DFT results

PBE run on PdPt3Si2 (space group C222, #21), As substituting for Si, 25% As finished: unit-cell parameter a = 5.592 Å, cell length b = 6.231 Å, lattice parameter c = 5.586 Å, doped-site bond distance d_avg, averaged over the 8 nearest neighbours = 2.569 Å, ΔV_atom/V_atom = 2.902 %
LDA run on Al3In2Sb5 (11-20) (space group R3m, #160), 4.5 Å film finished: calculated min. direct gap = 1.406 eV
PBE run on CNTi2 (1 1 0) (space group P4/mmm, #123), 4.3 Å film finished: near-Fermi-level density of states (DOS, window half-width ≈ 0.2 eV) = 0.373 states/eV per atom
PW91 run on C2GeSi3 (1 1 0) (space group C222_1, #20), 9.1 Å film finished: electron affinity (EA) = 4.3 eV
PBEsol run on InKTe2 (space group I4/mcm, #140) finished: ΔEf = -0.7 eV/atom
PBE0@PBE run on MoSeTe (space group P-6m2, #187) finished: calculated largest eigenvalue gap in the neighborhood of the Fermi level = 1.732 eV, calculated HOMO-LUMO gap = 1.732 eV
PET-OMAD-S (machine-learned potential) run on CdMgS4Zn2 (space group P3m1, #156) finished: average volume per atom = 21 Å^3/atom
MACE-MPA-0 (machine-learned potential) run on PdPtSi2 (space group Pmc2_1, #26) finished: average volume per atom = 15 Å^3/atom
PBE0 run on In3AlGa2P3As3 (space group P31m) finished: calculated largest eigenvalue gap in the neighborhood of the Fermi level = 1.651 eV, calculated HOMO-LUMO gap = 1.651 eV
r²SCAN run on Al2GaP3 (1 0 0) (space group Imm2, #44), 7.7 Å film finished: electron affinity (EA) = 4.3 eV
HSE06@PBE run on GaInSe2 (space group R3m, #160), two-dimensional crystal, 2 layers finished: calculated min. direct gap = 1.766 eV
PBE run on As2Pt (11-20) (space group P-3m1, #164), 5.4 Å film finished: surface energy γ = 0.8 J/m²
PBE run on Ruddlesden–Popper O7Sr3Ti2 (space group I4/mmm, #139), neutral missing Sr atom (12-fold site), 24-atom cell (remark: doubtful: the moment doesn't fit the electron count, so bands are partly filled on this k-mesh) finished: net spin magnetic moment per cell = 1.726 Bohr magnetons, largest local magnetic moment (spin contribution) = 0.330 Bohr magnetons
MS2 run on tetragonal SiS2 (space group I-42d), (110) surface, 7.6 Å film finished: IP = 6.9 eV
PBE+D3(BJ) run on Br4CdZn (space group C2/m, #12), two-dimensional crystal, 1 layer finished: average nearest-neighbor distance = 2.672 Å, thickness d from the bottommost to the topmost atom = 3.136 Å, unit-cell parameter a = 3.859 Å, cell length b = 6.744 Å
r²SCAN run on AlCo2 (space group P-3m1, #164), neutral missing Co atom (next to 8 Co), 36-atom cell finished: near-Fermi-level density of states (DOS, window half-width ≈ 0.4 eV) = 0.617 states/eV per atom, spin polarisation near the Fermi level = -35.18 %, net spin magnetic moment per cell = 27.21 Bohr magnetons, largest local magnetic moment (spin contribution) = 2.209 Bohr magnetons
r²SCAN run on AsGaInN (space group I2_12_12_1, #24), Al substituting for In, 1 in 8 finished: calculated HOMO-LUMO gap = 0.000 eV
revPBE+D3(BJ) run on Al3AsGa3P5 (space group Cm, #8) (remark: doubtful) finished: me* = 0.37 m₀
PBE run on InBi (space group F-43m), (110) surface, 9.5 Å film (remark: doubtful: it includes the strain energy of another functional's geometry) finished: surface energy γ = 0.2 J/m²
PW91 run on BP (space group R-3m, #166), Ge substituting for P, 6.25% Ge finished: calculated HOMO-LUMO gap = 0.000 eV
PBE+D3(BJ) run on In3GaSe4 (space group P3m1), Si substituting for Ga, 1 in 4 (remark: doubtful) finished: net spin magnetic moment per cell = 0.333 Bohr magnetons, largest local magnetic moment (spin contribution) = 0.032 Bohr magnetons
PBEsol run on Al4RhRu3 (space group Im-3m, #229), Cu substituting for Rh, 1 in 4 finished: near-Fermi-level density of states (DOS, window half-width ≈ 0.4 eV) = 0.645 states/eV per atom
r²SCAN run on Fe4LiMgO8 (space group F-43m, #216) (remark: not the ground state) finished: net magnetic moment μ = 1.4 μ_B/atom
PBE run on rock salt NSc, Gd substituting for Sc, 1 in 16 finished: ΔE_sub = 1.4 eV
LDA run on Hg3S8Zn5 (space group P3m1, #156), Tl substituting for Hg (site 3 of 3), 1 in 9 (remark: doubtful: the moment doesn't fit the electron count, so bands are partly filled on this k-mesh) finished: net spin magnetic moment per cell = 0.875 Bohr magnetons, largest local magnetic moment (spin contribution) = 0.126 Bohr magnetons
PET-OMat-S (machine-learned potential) run on GeSi (space group Imm2, #44), As substituting for Ge, under -1% of biaxial strain in the (001) plane ({100} on the underlying tetragonal axes), 1 in 16 finished: ΔE_sub = 0.2 eV
PBEsol run on Fe2MnNi3 (space group Pmmm, #47) finished: ΔEf = 0.0 eV/atom
HSE06@PBE run on wurtzite SZn (10-10) (space group P6_3mc, #186), 6.6 Å film finished: electron affinity (EA) = 3.2 eV; vs lab value: SZn (phase not stated): electron affinity = 3.9 eV (300 K)
HSE06@PBE run on BiSbSe2Te (space group R3m, #160), two-dimensional crystal, 2 layers finished: IP = 5.7 eV
RPBE+D3 run on C3Ge2Si4Sn (space group P3m1, #156) finished: near-Fermi-level density of states (DOS, window half-width ≈ 0.4 eV) = 0.131 states/eV per atom
PET-OMat-S (machine-learned potential) run on K6NbSbSe8 (space group R3, #146) finished: transverse elastic wave velocity in the polycrystal = 1.497 km s⁻¹, elastic-constant Debye temperature TD = 153.2 K
optB88-vdW run on cubic SrTiO3 (space group Pm-3m), neutral Ti vacancy, 40-atom cell, from the pure elements (remark: doubtful: it includes the strain energy of another functional's geometry) finished: formation energy = 15.0 eV